Task: estimate the scalar-relativistic CCSD(T) result for an isolated pair of neutral Co and Br atoms (lowest electronic state found, relative to the separate atoms) (remark: not checked against measurements).
Answer: pair interaction energy at an interatomic distance of 1.5 Å 7.659 eV, pair interaction energy at an interatomic distance of 1.6 Å 3.523 eV, pair interaction energy at an interatomic distance of 1.8 Å -0.774 eV and pair interaction energy at an interatomic distance of 2 Å -2.195 eV

Task: estimate the harmonic transition-state theory on optB88-vdW//rev-vdW-DF2 result for the dissociation of adsorbed CH<sub>4</sub> into adsorbed CH<sub>3</sub> and adsorbed H on the Si-terminated (021) surface of C49-TiSi<sub>2</sub> (indexed with a < c < b) (remark: the same calculation in rev-vdW-DF2 missed its lab check on barriers; the barrier may be too low, as DFT didn't follow the whole path).
Answer: base-10 logarithm of the forward reaction rate constant in s⁻¹ at 200 °C -4.8, base-10 logarithm of the forward reaction rate constant in s⁻¹ at 300 °C -2.3, base-10 logarithm of the forward reaction rate constant in s⁻¹ at 400 °C -0.6, lg(k<sub>rev</sub>/s⁻¹) at 300 °C, site-normalised, unit coverages -4.1 and log₁₀ of the surface reaction probability per collision from the gas phase at 300 °C -13.6

Task: estimate the ωB97M-V//ωB97X-D3(BJ) result for the dissociative (e,2e) reaction of gas-phase CH<sub>2</sub>FCHF<sub>2</sub> leading to neutral CHF<sub>2</sub>CH<sub>2</sub> and the F⁺ ion (parent molecule: 1,1,2-trifluoroethane).
Answer: thermochemical threshold at 0 K 22.19 eV

Task: estimate the ωB97M-V/SMD//B3LYP-D4 result for the cleavage of the Ga–O bond by H<sub>3</sub>PO<sub>4</sub> in water for the GaF<sub>2</sub>(H<sub>2</sub>O)-OGa(OH)<sub>2</sub>(H<sub>2</sub>O) cluster model of Ga<sub>2</sub>O<sub>3</sub> (plus 3 explicit H2O, etchant conc. 1 M, route beginning with attachment of the incoming group to the metal) (remark: this method missed its lab check; includes the metal's uptake of water; the metal may hold too few waters; forms with a further bridge, which can be much lower, were left out).
Answer: reactant complex (RC) electronic energy relative to infinitely separated reactants -114.1 kJ mol⁻¹, electronic energy of TS1 (Ga–O bond formation) relative to the isolated reactants -88.4 kJ mol⁻¹, first-intermediate electronic energy (after the metal binds a new group other than water, before bond cleavage) referenced to the reactants at infinite separation -106.6 kJ mol⁻¹, relative electronic energy of TS2 (3 H transfers, separated reactants as zero) -99.5 kJ mol⁻¹, electronic energy of the second reaction intermediate referenced to the free reactants (before bond cleavage, metal bearing a new non-water ligand) -141.5 kJ mol⁻¹ and electronic energy of the third saddle point (Ga-O breaking) relative to the separated-reactant limit -100.4 kJ mol⁻¹